compound & space group & method & calculated onset above band gap [eV] & onset of direct absorption at 10 per μm [eV] & direct absorption at 589 nm [per μm] & efficiency of an ideal solar cell 0.5 μm thick by direct absorption [%] \\
\hline
Cu2TiSe3 & C2/m & r2SCAN shifted to the HSE06 gap & 0.18 & 1.32 & 33 & 23.8 \\